Calculated properties

AlSCl (space group P3m1, no. 156), +1% uniaxial strain along [1-100]; rVV10; frequency of the lowest Γ-point optical mode (negative values denote imaginary frequencies) 75.50 cm-1
Heusler Co2MnGa (space group Fm-3m), +3% uniaxial strain along [111]; LDA; DOS near E_F (about ±0.2 eV) 0.539 states/eV per atom; ⟨v_F⟩ 1.816 10⁵ m/s; degree of spin polarisation around E_F 83.67 %; largest single-site spin moment (m_max) 2.530 μB; strain energy per atom 10.93 meV per atom; uniaxial normal stress (compression negative) 10.55 GPa; vs observed: unstrained Co2MnGa (L21, Fm-3m): ordered moment = 3 μB (for Mn)